{"compound": "WHOF3* on W(110)", "method": "rev-vdW-DF2", "remark": "some starts fell apart, so it may be short-lived", "W-O bond length within the adsorbate [Å]": 2.20}